Computed values

Mo3Al2C (P4_132, No. 213) by BEEF-vdW => density of states within about 0.4 eV of the Fermi level 0.680 states/eV per atom
CoIn8 (P31m, No. 157), Pb(In) (next to 9 In), 1 in 24 by DFT-HSE06 => density of states within about 0.4 eV of the Fermi level 0.353 states/eV per atom
TaRhNiCu (I-4m2, No. 119), Ru(Rh), 20% Ru by r2SCAN+SOC => density of states within about 0.4 eV of the Fermi level 0.468 states/eV per atom
Co3Ni4Al7 (Pm), neutral Al vacancy (site 1 of 7), 28-atom cell by HSE12s => density of states within about 0.4 eV of the Fermi level 0.312 states/eV per atom
U2CrN3 (Immm, No. 71), S(N) (next to 2 Cr), 16.7% S by r2SCAN+SOC (remark: doubtful) => density of states within about 0.4 eV of the Fermi level 0.831 states/eV per atom, net spin moment of the cell 4.123 μB, largest spin moment on one atom 1.826 μB, largest orbital moment on one atom, in size 1.068 μB
YbNi2AsP (Fmm2, No. 42) by DFT (LDA) => density of states within about 0.4 eV of the Fermi level 0.554 states/eV per atom
Hf3Rh2In3 (P31m, No. 157) by HISS => density of states within about 0.4 eV of the Fermi level 0.318 states/eV per atom
Hf5Si4 (P-31m, No. 162), V(Si)^× (8-fold site), 54-atom cell by HSE12s => density of states within about 0.4 eV of the Fermi level 0.373 states/eV per atom
MgLa2Pd2 (P4/mbm, No. 127) by DFT-PBEsol => density of states within about 0.4 eV of the Fermi level 0.688 states/eV per atom
η-Ti4Cu2O, Ta(Cu), 1 in 8 by DFT-PBEsol => density of states within about 0.4 eV of the Fermi level 0.892 states/eV per atom, net spin moment of the cell 0.000 μB, largest spin moment on one atom 0.000 μB
ScRh3B4 (P6_3/m, No. 176), V(Sc)^×, 32-atom cell by DFT (LDA) => density of states within about 0.4 eV of the Fermi level 0.284 states/eV per atom
Hf2Ta2C3 (R3m, No. 160), Hf(i)^×, 28-atom cell by r2SCAN+SOC (remark: doubtful: the average over energy may be far from the value at the Fermi level itself, and can even change the other way) => density of states within about 0.4 eV of the Fermi level 0.391 states/eV per atom
Ti6MoFe (I4/mmm, No. 139), W(Mo), 1 in 4 by DFT-PBEsol => density of states within about 0.4 eV of the Fermi level 1.419 states/eV per atom
PdNi7 (P4/mmm, No. 123), Cu(Ni) (site 2 of 4), 3.57% Cu by DFT-r2SCAN => density of states within about 0.4 eV of the Fermi level 1.160 states/eV per atom, spin polarisation near the Fermi level -73.90 %, net spin moment of the cell 20.96 μB, largest spin moment on one atom 0.838 μB
LaOs2B2 (Fddd, No. 70), La(Os)^×, 30-atom cell by r2SCAN+SOC => density of states within about 0.4 eV of the Fermi level 0.312 states/eV per atom
La2RhCo3As4 (C222, No. 21) by DFT-r2SCAN => density of states within about 0.4 eV of the Fermi level 0.554 states/eV per atom, spin polarisation near the Fermi level -1.85 %, largest spin moment on one atom 1.405 μB